Simulation summary

Crystal & Space group & Case & Theory & Average nearest-neighbour interatomic distance [Å] & Average distance from the Fe site to its 6 nearest neighbors [Å] \\
\hline
cubic MnFe$_2$O$_4$ (Mn ferrite) & F$\bar{4}$3m & on the lattice of MnAl2O4 & PBEsol & 1.942 & 1.939 \\